PBEsol gives NbWCo4 (space group F-43m) (-1.5% uniaxial strain along [001]) a volume of 12 Å³ per atom.
PBE predicts that Ba₂VNiO₆ (space group P4/mmm, No. 123) has a magnetic moment per atom of 0.1 μB per atom.
PBEsol gives ScInAlN3 (space group Imm2) a CBM effective mass of 0.52 m_0.
HSEsol gives LaYSc₂O₆ (space group P4/mmm, No. 123) a calculated E_g (direct) of 3.979 eV.
PBE+D3 predicts that In₃GaSbAs₃ (space group Pm, No. 6) ((001) biaxial strain, ε = -0.75%) has a volume of 29 Å³ per atom.
r2SCAN predicts that HfNb₂TiO₈ (space group Pm, No. 6) (at a pressure of 8 GPa) has a lattice parameter along the a axis of 4.757 angstrom, a unit cell dimension b of 3.012 angstrom, a c-axis length of 9.450 angstrom, a crystallographic density D_x of 6.623 g cm⁻³, an average nearest-neighbour interatomic distance of 1.974 angstrom and a min. O–1NN distance of 1.928 angstrom.
PBEsol predicts that Hf₈C₃N₃ (space group C2/m, No. 12) has a formation energy per atom of -1.3 eV atom⁻¹.
PBE gives Mo (space group Im-3m) a density of states N(E) averaged over approximately E_F ± 0.2 eV of 0.608 states/eV per atom and a mean Fermi velocity ⟨v_F⟩ of 8.179 10⁵ m/s.
LDA predicts that CdZnSSe (space group P3m1) (+3% biaxial strain in the (11-20) plane) has a direction-averaged hole mass m_h (harmonic mean) of 0.215 m_0, a ΔE vs. the undeformed cell of 13.41 meV atom⁻¹ and a mean biaxial stress (tension positive) of 3.280 GPa.
SevenNet-0 (machine-learned potential) predicts that a 2D sheet of HfSiTe (isotropic in-plane strain of +2%) (remark: without LO-TO splitting) has a highest optical phonon frequency at Γ of 278 cm⁻¹.
MACE-MPA-0 (machine-learned potential) gives SrEuCuO₄ (space group I4mm, No. 107) an elastic stiffness coefficient c44 of 62.40 GPa.
PET-MAD-S 1.6 (machine-learned potential) predicts that Cs₄SnS₄ (space group P4̄3m, No. 215) has a bulk modulus B_0 of 15 GPa.
PET-OMat-S (machine-learned potential) predicts that Sn₅Ge₄Si (space group Cm, No. 8) has a formation energy per atom of 0.1 eV atom⁻¹.
PBE gives NbCoAl (space group Amm2, No. 38) ([010] axis strained uniaxially by -1%) a density of states N(E) averaged over approximately E_F ± 0.4 eV of 0.941 states/eV per atom.
PBEsol predicts that SnSi5 (space group I-4m2) has an elastic stiffness coefficient c33 of 133.8 GPa and an elastic stiffness coefficient c44 of 60.68 GPa.
LAK predicts that TiPt (space group Pmma, No. 51) (same cell size and shape as TiAu) has a density of states N(E) averaged over approximately E_F ± 0.2 eV of 1.043 states/eV per atom and a mean Fermi velocity ⟨v_F⟩ of 2.702 10⁵ m/s.
LDA gives PdCoPt₃Ni₃ (space group P4̄m2, No. 115) a calculated E_gap of 0.0 eV.
PBEsol+SOC predicts that hexagonal close-packed Lu ((0001) biaxial strain, ε = +3%) has a density of states N(E) averaged over approximately E_F ± 0.2 eV of 1.743 states/eV per atom and a mean Fermi velocity ⟨v_F⟩ of 2.889 10⁵ m/s.
PBE gives FeCo₂CSn (space group P4/mmm, No. 123) ((001) biaxial strain, ε = -0.75%) an out-of-plane strain ε_⊥ for the (001) orientation of 0.563 %.
r2SCAN predicts that ScInN₂ (space group R3̄m, No. 166) (at a pressure of 4 GPa) has a lowest zone-centre optic mode frequency (negative when imaginary) of 145.9 cm⁻¹, an average high-frequency dielectric constant of 8.021, a long-wavelength index of refraction (isotropic average) of 2.832 and a refractive index difference n_e − n_o of -0.077.
PET-OMat-S (machine-learned potential) gives wurtzite AlSb (space group P6₃mc, No. 186) an elastic stiffness coefficient c44 of 24.07 GPa, a VRH Poisson's ratio of 0.252, an empirical-model Hv of 4.231 GPa, an aggregate compressional wave velocity V_P of 4.546 km/s, a polycrystalline transverse sound velocity of 2.619 km/s and a Debye temperature derived from elastic moduli of 277.9 K. When AlSb (F-43m) is measured, the longitudinal speed of sound is 4.85 km/s (298 K) and the transverse speed of sound is 2.84 km/s. When AlSb (sphalerite, F-43m) is measured, the microindentation hardness is 400 kgf/mm² (50 g load). When AlSb (zincblende, F-43m) is measured, the Poisson's ratio is 0.33 and the Debye temperature is 292 K (300 K).
LDA gives a 2D sheet of Re₂S₃Se (same cell size and shape as W₂S₃Se) a density of states N(E) averaged over approximately E_F ± 0.2 eV of 0.364 states/eV per atom.
MACE-MPA-0 (machine-learned potential) predicts that PbSi₃C₂Ge₂ (space group P3m1, No. 156) (remark: doubtful: it includes the strain energy of another functional's geometry) has a formation energy per atom of 0.2 eV atom⁻¹.
PBEsol predicts that Sc₂AlN₃ (space group P3̄m1, No. 164) ([11̄00] axis strained uniaxially by +2%) has an average lateral strain of -0.402 %.